First-principles data

Ti3Ir2Ga3 (space group P-62m)
functional: BEEF-vdW
volume: 16.1 Å³ per atom

Rb2ZrBr6 (space group I4/m)
functional: LDA
volume: 30.6 Å³ per atom

Ir4S3OCl4 (space group P3m1)
functional: r2SCAN+D3(BJ)
volume: 18.6 Å³ per atom

Co4HfNbSi4 (space group Cmmm), [100] axis strained uniaxially by +1.6%
functional: MACE-MPA-0 (machine-learned potential)
volume: 13.1 Å³ per atom